Calculated properties

compound  symmetry  method  result
Th6As2P3S  C2/m, monoclinic  r2SCAN+rVV10  interband part of Im ε(ω) at a photon energy of 3 eV 5.0; interband part of Im ε(ω) at a photon energy of 5 eV 11
Ba2Pt3AgSi4  P-4m2, tetragonal  DFT-r2SCAN  width of the hyperbolic region 0.00 eV; mean imaginary part of the interband dielectric function from 800 to 2500 nm 36
CoRe2O8·4H2O  P-1, triclinic  r2SCAN+U+rVV10  mean atoms-in-molecules (AIM) charge on Co 1.51 e; mean atoms-in-molecules (AIM) charge on Re 2.95 e; mean atoms-in-molecules (AIM) charge on O -1.04 e; mean atoms-in-molecules (AIM) charge on H 0.64 e
C12H12Cl3FN4O3S  P1, triclinic  DFT-HSE06  computed Eg^dir 4.40 eV; computed band gap with SOC 4.35 eV
GeAsTe2  Pmmm, orthorhombic  r2SCAN+rVV10  bulk modulus B0 61 GPa
Ca3LaTi4O12  Pm, monoclinic  r2SCAN+U  volume scaling exponent of the magnetic moment 0.56; hydrostatic bulk modulus 191 GPa
GdSiBr  P-3m1, trigonal  r2SCAN+rVV10  volume 25 Å3/atom
MgPd3B  Cm, monoclinic  DFT-r2SCAN  absorption cross section per particle volume (C_abs/V) for a small sphere immersed in water, 400 to 700 nm 19 μm²/μm³; absorption cross section per particle volume (C_abs/V) for a small sphere immersed in water, 700 to 1350 nm 5.8 μm²/μm³